DFT results

* Na$_4$Ce$_3$MnS$_8$ [#166]: r²SCAN magnetic moment per atom 0.44 μB/atom
* Ba$_4$Bi$_3$MnO$_{12}$ [#229]: r²SCAN magnetic moment per atom 0.00 μB/atom
* LaNp2O6 [P-1]: r²SCAN+U magnetic moment per atom 0.56 μB/atom
* V5Sn [Cmmm]: r²SCAN magnetic moment per atom 0.00 μB/atom
* Pb2MnF11 [Ibam]: r²SCAN magnetic moment per atom 0.00 μB/atom
* K$_4$LaCe$_3$S$_8$ [#166]: r²SCAN+rVV10 magnetic moment per atom 0.19 μB/atom
* Tl$_3$NpSn$_2$Se$_6$ [#12]: r²SCAN+rVV10 magnetic moment per atom 0.24 μB/atom
* EuTc(PO$_4$)$_2$ [#12]: r²SCAN magnetic moment per atom 0.33 μB/atom